DFT results

formula & space group & theory & refractive index (589 nm, nearly ⊥ ab plane) & refractive index for 589 nm light polarised at an angle of 34° to the a-axis & refractive index at 589 nm for light polarized at 33° to b \\
\hline
Sr3CeNp2N6 & C2/m & r²SCAN shifted to the HSE06 gap & 2.42 & 2.46 & 2.55 \\